Calculated properties

Q: What does DD-r²SCAN give for a pair made of substitutional aluminum on the silicon site and substitutional arsenic on the silicon site in α-quartz silicon(IV) oxide in No. 154 (most stable configuration of each charge state) (remark: not checked against measurements)?
A: The relaxation volume ΔV_rel of the 0 charge state is 4.3 Å^3, the formation energy sensitivity to equibiaxial tensile strain in the (001) plane for the defect with charge 0, ∂E_form/∂ε is -17 meV/%, the strain sensitivity of the defect formation energy under [100] uniaxial tensile stress, signed minimum over orientations (q = 0) is -22 meV/% and the strain derivative of the defect formation energy for uniaxial stress along [100] (tensile strain positive), charge state 0, maximum over defect orientations is 14 meV/%.

Q: What does HSE06 on r²SCAN+rVV10 geometries give for w-ZnO with 8.33% Ga and 4.17% compensating vacancies on the cation sublattice (σ = 0, single SQS configuration, Zn42Ga4O48) (remark: this method missed its lab check)?
A: The calculated band gap (counting any defect levels) is 2.32 eV.

Task: estimate the harmonic transition-state theory on RPBE//rev-vdW-DF2 result for MoOBr(a) → MoBr(a) + O(a) on the Si-terminated (110) face of Mo5Si3 (remark: the saddle has no imaginary mode on a rigid slab).
Answer: 200 °C forward rate constant, log10(k/s⁻¹) 12.4, 300 °C forward rate constant, log10(k/s⁻¹) 12.5, 400 °C forward rate constant, log10(k/s⁻¹) 12.6 and 300 °C reverse rate constant per site at unit coverages, log10(k/s⁻¹) 11.7

Q: What does r²SCAN+rVV10 give for the etch step O2(g) → 2 O (each on 2 Ru) (O2 breaking its O-O bond) on clean Ru(10-10) (cell area 0.92 nm²) (remark: not checked against measurements; r2SCAN+rVV10's magnetism here may be an artefact)?
A: The adsorption energy before reaction (negative if bound) is -2.61 eV and the ΔE from the separated reactants to the product is -5.57 eV.

Q: What does rev-vdW-DF2 give for CHCHCHCHCHC adsorbed on Pt(111)?
A: The minimum bond length from adsorbed-species carbon to surface platinum is 1.98 angstrom and the max. C-C bond length (adsorbate) is 1.50 angstrom.

Task: estimate the r2SCAN meta-GGA result for a Ga atom (bonded to 4 O; 3.06 Å from the defect) at interstitial H (charge +1; as a hydroxyl; nearest metals Zn at 2.4 Å, Zn at 2.4 Å, Zn at 2.5 Å, In at 2.7 Å and Zn at 2.8 Å) in amorphous mixed oxide of indium, gallium and zinc in the atomic proportions 1:1:2 (remark: not checked against measurements; a learned potential made the glass; includes a lasting rearrangement of the glass; without the cell's charged background, about 0.2 eV higher per unit of positive charge; with the core hole its sign may differ).
Answer: initial-state Ga 1s core-level shift (CLS) from the mean Ga binding energy in the defect-free film 0.01 eV and initial-state ΔBE(Ga 1s) vs. the same atom without the defect 0.30 eV

Q: What does rev-vdW-DF2 give for the elementary step CH3C(CH3)NCCHN* → CH3C(CH2)NCCHN* + H* at the Co/Si-terminated (110) surface of CoSi2 (remark: not checked against measurements)?
A: The reaction energy relative to isolated adsorbed species, without coadsorbate interactions is 0.33 eV.

Task: estimate the HSE06 on r²SCAN geometries result for an O atom (bonded to 3 Ga; 3.39 Å from the defect) at interstitial H (charge -1; as a hydroxyl; nearest metals Ga at 2.4 Å, Ga at 2.6 Å, Ga at 2.8 Å, Ga at 2.8 Å and Ga at 2.9 Å) in non-crystalline Ga2O3 (remark: such values missed their lab check; a learned potential made the glass; metals trap two of the electrons).
Answer: oxygen-17 quadrupolar coupling C_Q 6.01 MHz

Q: What does HSE06 hybrid DFT give for Au on Ga's site in zinc-blende GaAs in F-43m (net spin 3 μB at charge +1 and 2 μB at charge 0) (remark: the spin is unsure; one charge would lose its carrier to a band; such barriers missed their lab check, and real ones can be far lower)?
A: The classical hole trapping barrier from configuration-coordinate potential energy curves, defect charge 0 before capture is 0.05 eV and the Eb (Marcus), hole capture, q = 0 is 0.05 eV.

Q: What does HSE06 on r²SCAN geometries give for orthorhombic Pmc2₁ MgZnO2 with Si at 2.6×10²¹ cm⁻³ on 12.5% of Mg sites (ordered-alloy model without spin-orbit coupling, periodic arrangement of neutral dopant atoms, undoped bulk r2SCAN cell dimensions) (remark: not checked against measurements; the Fermi level is uncertain)?
A: The EF relative to the CB edge is 2.279 eV.

Q: What does r2SCAN meta-GGA give for a pair made of substitutional copper on the zinc site and substitutional silicon on the zinc site in wurtzite zinc monoxide in No. 186 (charge state +1, C1 symmetry)?
A: The average distance between the defect Si atom and 4 neighboring O atoms is 1.659 angstrom and the total spin magnetic moment is 0 μ_B.

Task: estimate the rev-vdW-DF2 result for a single Sc-for-Si substitution 0.6 Å under the mixed Co–Si termination of CoSi(100).
Answer: height h of Sc above the top atoms of the bare surface -0.23 angstrom, Sc offset from the lattice site 0.42 angstrom, shortest Sc–Co distance 2.37 angstrom, shortest Sc–Si distance 2.72 angstrom, partial charge on Sc from Bader analysis 1.32 e and maximal displacement magnitude among host atoms 0.23 angstrom

Q: What does PBE0-D3(BJ) on r²SCAN+rVV10 geometries give for the reaction Ge-S + NH3 → Ge-NH2 + H-S of one molecule with one Ge-S bond in glassy GeS2 (one site picked for a low-lying product, d(Ge–S) = 2.42 Å, ∠Ge–S–Ge = 89°, attacked Ge bound to 2 S, leaving S to 2 Ge) (remark: a learned potential made the glass; the search may have missed a lower form)?
A: The calculated Eg(Γ) of the product cell is 3.11 eV.

Q: What does DFT (PBEsol) give for substitutional Mo on Ni sites at the (101) twin boundary of MnP-type NiSi (areal solute density 1/1.01 nm⁻²) (remark: not checked against measurements; the fracture surfaces are metastable)?
A: The change in Griffith work of interfacial separation per solute atom (Rice-Wang, negative if embrittling), solute kept at the site where cleavage finds it is -0.77 eV.

Q: What does r2SCAN meta-GGA give for a pair made of substitutional aluminum on the lanthanum site and an oxygen vacancy defect in hexagonal lanthanum sesquioxide in No. 164 (charge +1, at a 6-fold site of O, C1 but nearly Cs symmetry, atom: the defect's Al, with 4 O as neighbours)?
A: The largest eigenvalue of the on-site force-constant matrix (all other atoms held fixed) is 24.9 eV/Å², the intermediate principal value of the onsite force-constant tensor Φii (all other atoms clamped) is 24.7 eV/Å² and the smallest eigenvalue of the on-site force-constant matrix with all other atoms held fixed is 19.9 eV/Å².

Q: What does r2SCAN meta-GGA give for an O atom (bonded to 2 In, 1 Ga and 1 Zn; 2.69 Å from the defect) at an O vacancy holding one H (charge +1; as H on metal; the missing O was bonded to 3 In and 1 Ga; nearest metals In at 2.3 Å, In at 2.4 Å, Ga at 2.4 Å, In at 2.5 Å and Ga at 2.8 Å) in amorphous mixed oxide of indium, gallium and zinc in the atomic proportions 2:3:1 (remark: such values missed their lab check; a learned potential made the glass)?
A: The oxygen-17 quadrupolar coupling C_Q is 3.55 MHz and the quadrupole asymmetry parameter η is 0.72.

Q: What does HSE06 hybrid DFT give for substitutional niobium on the gallium site in zinc-blende gallium monophosphide in No. 216 (charge +1, spin 1/2, about D2d symmetry, nucleus: P with 3 Ga at 2.39 to 2.41 Å and 1 Nb at 2.42 Å, 2.42 Å from the atom with the most spin, mean of 4 alike) (remark: the isotropic part lacks core polarization)?
A: The smallest-magnitude principal value of the ³¹P hyperfine tensor is -46.3 MHz, the intermediate-magnitude principal value of the ³¹P hyperfine tensor is -49.1 MHz and the largest-magnitude principal value of the ³¹P hyperfine tensor is -58.9 MHz.

Task: estimate the ωB97M-V/SMD//B3LYP-D4 with no outer waters result for [Sn(C2O4)2]2- in aqueous media (distorted seesaw, singlet, ligand bound by 4 carboxyl O; ligand, in any protonation state: oxalate).
Answer: lowest Sn–O(carboxyl) Wiberg bond index 0.31 and largest tin–carboxyl oxygen Wiberg bond order 0.40

Task: estimate the r2SCAN meta-GGA result for Mg_Si substitutional defect in the Si core of a pure-edge Lomer dislocation in carborundum in No. 216 (Burgers vector 1/2⟨110⟩, line along ⟨110⟩, glide plane (001), core structure: 5/7 ring, one defect per 12.3 Å of line) (remark: the crystal between the cell's cores is strongly sheared).
Answer: distance between magnesium and its closest atom in the bulk, charge -1 2.06 angstrom, Löwdin atomic charge on Mg in the bulk (q = -1) 1.55 e and Hirshfeld magnetic moment of Mg in the bulk in charge state -1 0.06 μ_B

Q: What does ωB97X-D3(BJ) give for the exchange reaction GaH2F(g) + BH3(g) → GaH3(g) + BH2F(g)?
A: The entropy of reaction at 298 K and 1 bar is -0.4 J/(mol K) and the zero-point energy correction to the reaction enthalpy is 0.0 kJ/mol.

Q: What does DFT-LDA give for Y/F co-substituted polar orthorhombic Hf0.5Zr0.5O2, Y at 12.5% of the cation sublattice and F at 6.25% of the anion sublattice (mechanically free, single Hf14Zr14Y4O60F4 SQS, monodomain, long axis as 1, polarization as 3, sign of P taken from the fluorite reference) (remark: not checked against measurements)?
A: The elastic stiffness constant C44 is 84 GPa, the elastic stiffness constant C55 is 86 GPa and the elastic stiffness constant C66 is 119 GPa.

Q: What does harmonic transition-state theory on RPBE//rev-vdW-DF2 give for the reaction MoHCp(CO)3* → MoHCp(CO)2* + CO* on Mo(110) precovered with 11.4 O per nm² (A = 1.75 nm²) (remark: a bond is so stretched that an adsorbate may be little more than its pieces; it may split as it lands; the layer has a lower arrangement that the search missed; may be too fast, as any rise to the separated fragments isn't counted)?
A: The 200 °C forward rate constant, log10(k/s⁻¹) is 7.5, the 300 °C forward rate constant, log10(k/s⁻¹) is 8.3 and the 400 °C forward rate constant, log10(k/s⁻¹) is 9.0.

Task: estimate the r²SCAN on r²SCAN+rVV10 geometries result for a freestanding (110)-oriented rutile TiO2 (P42/mnm) film 6 cation layers thick (2×1 cell, bare faces, 1 calcium in place of titanium and 1 oxygen vacancy per 38 Å² cell, dopants in the first cation layer from the surface) (remark: the same calculation in r2SCAN+rVV10 missed its lab check).
Answer: Ca segregation energy relative to the film centre, negative when favourable -1.412 eV per Ca

Q: What does r²SCAN on HSE06 geometries give for N on O's site next to W on Hf's site in HfZrO4 in Pc (polar orthorhombic phase, Hf and Zr in alternate (001) planes, charge -1, spin 1, on the O site with 2 Hf and 2 Zr at a mean 2.19 Å, about C1 symmetry, nucleus: O with 1 W at 2.06 Å, 1 Hf at 2.13 Å and 1 Zr at 2.14 Å, 2.06 Å from the atom with the most spin) (remark: in a test radical the isotropic part was over 25% off the all-electron value)?
A: The isotropic part of the ¹⁷O hyperfine tensor is -1.31 MHz and the anisotropic part b of the ¹⁷O hyperfine interaction (A∥ = a_iso + 2b) is 1.69 MHz.